Q: What does optB88-vdW//r2SCAN+rVV10 give for the reaction B2H6 → B2H5* + H* on bare Si(100), with buckled dimers (p(2×2)) (1.18 nm² cell) (remark: r2SCAN+rVV10 missed its lab check on barriers; a lower path may exist; other bonds change too)?
A: The reaction barrier from the adsorbed state is 0.07 eV, the transition-state energy referenced to the reactants at infinite separation is -0.37 eV and the max ΔE‡ from a minimum on the path is 0.50 eV.

Q: What does r2SCAN+rVV10 give for the etch step (*O)Si(CH3)3 + H2O(g) → *OH + Si(CH3)3(OH)(g) (H2O breaking the last Si-O back bond) on silylated alpha-cristobalite SiO₂ (101) surface, 2.4 O-SiMe3 and 2.4 OH per square nanometer (1.63 nm² surface cell) (remark: this method missed its lab check on barriers; a higher saddle may lie on the way)?
A: The energy barrier from the adsorbed state is 1.80 eV, the energy of the TS referenced to the separated reactants is 0.99 eV and the activation energy of the reverse reaction, measured from the adsorbed products is 1.73 eV.